Bi1 Ga1 S2 (P-1) by GGA-PBEsol (remark: doubtful) → average DOS within approximately ±0.4 eV of the Fermi level 0.126 states/eV per atom
Ir5 Mo2 Pt1 (Amm2), neutral Ir monovacancy (site 2 of 3), 32 atoms per supercell, pure elements as reference by HSE (remark: doubtful: it includes the strain energy of another functional's geometry) → formation enthalpy 2.27 eV
In2Ga2PAs3 (Amm2), Al substituting for In, 1 in 8 by CAM-B3LYP → calculated largest gap near EF 3.257 eV, calculated HOMO-LUMO gap 3.257 eV
O6 Sn1 Sr4 (R-3c), In incorporated on the Sn sublattice, 1-in-4 replacement by HSE (remark: doubtful: it includes the strain energy of another functional's geometry) → substitution energy 3.02 eV